Simulation summary

the NiP2O6(11-20) surface (space group P-31m) (6.7 Å thick film) was studied in LDA+U (remark: not the ground state), where its maximum local spin moment equals 1.722 μB.

MgFe2O4 (space group Fd-3m) was studied in DFT (r2SCAN) (remark: not the ground state), where its maximum local spin moment equals 4.148 μB. Experimentally, it has an ordered moment of 2.48 μB (spinel, for Fe, Fe3+ on octahedral B site, 14 mol% Mg on A sites, neutron diffraction).

A P substitutional on O (next to 2 Zr) in Pb2ZrTiO6 (space group Pmm2) (with 8.33% phosphorus) was studied in PBEsol+U, where its maximum local spin moment equals 0.365 μB.

Within DFT (r2SCAN), an In substitutional on Cd in CdPtF6 (space group R-3) (site fraction 1/4) is found to have a maximum local spin moment of 0.177 μB.